LiMnCrBr6 (space group R3) / r²SCAN / volume per atom 26 Å^3/atom